Calculations on the MgBr2(0001)/Na2S(111) heterointerface with r2SCAN+rVV10 with HSE06 band edges yield a valence band offset Ev(film) − Ev(substrate) of -3.32 eV and a conduction band offset Ec(film) − Ec(substrate) of -1.45 eV.
Calculations on the monoclinic HfO2(10-1)/AgCd2GaS4(110) heterointerface with r2SCAN+rVV10 with HSE06 band edges yield a valence band offset Ev(film) − Ev(substrate) of -1.47 eV and a conduction band offset Ec(film) − Ec(substrate) of 1.97 eV.
Calculations on the hexagonal GaN(10-10)/Zr3GeO8(001) heterointerface with r2SCAN+rVV10 with HSE06 band edges yield a valence band offset Ev(film) − Ev(substrate) of 2.16 eV and a conduction band offset Ec(film) − Ec(substrate) of -0.354 eV.
Calculations on the SrZn2As2(0001)/t-HfO2(101) heterointerface with r2SCAN+rVV10 with HSE06 band edges yield a valence band offset Ev(film) − Ev(substrate) of 3.94 eV and a conduction band offset Ec(film) − Ec(substrate) of -1.28 eV.
With r2SCAN+rVV10 with HSE06 band edges, we obtain for Fm-3m LiF(100) on P63/mmc K3P(10-11) a valence band offset Ev(film) − Ev(substrate) of -6.80 eV and a conduction band offset Ec(film) − Ec(substrate) of 4.18 eV.
Calculations on Cmcm TlI(010) on Pnma BaI2(101), fit 2 with r2SCAN+rVV10 with HSE06 band edges yield a valence band offset Ev(film) − Ev(substrate) of 0.640 eV and a conduction band offset Ec(film) − Ec(substrate) of -1.01 eV.
Calculations on the SrF2(111)/RbLuSe2(0001) heterointerface with r2SCAN+rVV10 with HSE06 band edges yield a valence band offset Ev(film) − Ev(substrate) of -7.04 eV and a conduction band offset Ec(film) − Ec(substrate) of -0.624 eV.
With r2SCAN+rVV10 with HSE06 band edges, we obtain for the t-ZrO2(100)/cubic GeTe(110) heterointerface, coincidence cell 2 a valence band offset Ev(film) − Ev(substrate) of -3.99 eV and a conduction band offset Ec(film) − Ec(substrate) of 1.42 eV.
With r2SCAN+rVV10 with HSE06 band edges, we obtain for the KN3(100)/Gd2O3(110) heterointerface (remark: 4f levels left out) a valence band offset Ev(film) − Ev(substrate) of -0.748 eV and a conduction band offset Ec(film) − Ec(substrate) of -0.619 eV.
With r2SCAN+rVV10 with HSE06 band edges, we obtain for the BiOCl(001)/MgB7(010) heterointerface a valence band offset Ev(film) − Ev(substrate) of -2.49 eV and a conduction band offset Ec(film) − Ec(substrate) of -1.28 eV.
Calculations on the Sr2Ta2O7(010)/RbYS2(10-14) heterointerface with r2SCAN+rVV10 with HSE06 band edges yield a valence band offset Ev(film) − Ev(substrate) of -2.72 eV and a conduction band offset Ec(film) − Ec(substrate) of -1.59 eV.
Calculations on the SiO2(001) (P4_12_12)/SrGd2O4(001) heterointerface, coincidence cell 2 with r2SCAN+rVV10 with HSE06 band edges (remark: 4f levels left out) yield a valence band offset Ev(film) − Ev(substrate) of -2.01 eV and a conduction band offset Ec(film) − Ec(substrate) of 0.457 eV.